hybrid DFT (HSE06) gives a Si dangling bond (backed by three Si, a model of the Pb1 centre) near the interface of Si(001) surface covered with SiO2 (in the silicon, 0.7 Å away from interface 2) (remark: one site in one model; one charge is only metastable; this method failed its lab check) a transition level above valence band of Si (+1/0) of -0.14 eV, a transition level below conduction band of Si (+1/0) of 1.27 eV, a transition level above valence band of amorphous SiO2 (+1/0) of 3.72 eV and a transition level below conduction band of amorphous SiO2 (+1/0) of 3.75 eV.